First-principles data

r2SCAN+rVV10 predicts that La<sub>2</sub>S<sub>3</sub> in P-4m2, #115 (no spin) has an enthalpy of formation of -2.47 eV atom⁻¹. In experiments on La2S3 (phase not stated), the formation enthalpy is -289 kcal/mol (298 K). r2SCAN+rVV10 predicts that Fe<sub>2</sub>CO<sub>2</sub>F<sub>6</sub> in Ima2, #46 has an enthalpy of formation of -2.25 eV atom⁻¹. r2SCAN+rVV10 predicts that RhNbF<sub>8</sub> in C2/m, #12 has an enthalpy of formation of -2.56 eV atom⁻¹. r²SCAN gives CuGaAl<sub>2</sub>O<sub>5</sub> in P2<sub>1</sub>/m, #11 an enthalpy of formation of -2.50 eV atom⁻¹. r²SCAN gives Ca2TaVO6 in P21/c an enthalpy of formation of -3.20 eV atom⁻¹. r2SCAN+rVV10 gives NiTi<sub>2</sub>Te<sub>5</sub> in C2/m, #12 an enthalpy of formation of -0.61 eV atom⁻¹. r2SCAN+rVV10 gives MgBeSe2 in Pmn21 an enthalpy of formation of -1.17 eV atom⁻¹. r2SCAN+U+rVV10 predicts that PtTiSF<sub>6</sub> in P2<sub>1</sub>, #4 has an enthalpy of formation of -2.37 eV atom⁻¹. r2SCAN+U gives Ni<sub>2</sub>O(SO<sub>4</sub>) in I4<sub>1</sub>/amd, #141 an enthalpy of formation of -1.38 eV atom⁻¹. r²SCAN gives Ca<sub>2</sub>Pd<sub>2</sub>O<sub>5</sub> in Pmc2<sub>1</sub>, #26 (no spin) an enthalpy of formation of -1.76 eV atom⁻¹. r2SCAN+rVV10 predicts that Ni<sub>3</sub>AgAs<sub>3</sub> in Pmmn, #59 has an enthalpy of formation of -0.23 eV atom⁻¹. r²SCAN predicts that Th<sub>3</sub>P<sub>2</sub>N<sub>2</sub> in I2<sub>1</sub>3, #199 has an enthalpy of formation of -1.39 eV atom⁻¹. r2SCAN+rVV10 gives CdO in P6<sub>3</sub>/mmc, #194 an enthalpy of formation of -1.24 eV atom⁻¹. As measured, CdO (cubic, Fm-3m) has a formation enthalpy of -258.4 kJ/mol (298 K). r²SCAN gives Cs2Au2HgBi2 in C2/m an enthalpy of formation of -0.35 eV atom⁻¹. HSE06+D3 predicts that YSbSe4 in Pmn21 has an enthalpy of formation of -1.05 eV atom⁻¹. r2SCAN+U gives CuCo<sub>3</sub>O<sub>4</sub> in P-4m2, #115 an enthalpy of formation of -1.11 eV atom⁻¹.